Simulation summary

Au2K3P2Rb in Pm, Ba_K center (site 2 of 3), on 1 of 12 sublattice sites by hybrid DFT (HSE06) => computed widest gap near the Fermi level 1.369 eV, computed gap between filled and empty levels 0.000 eV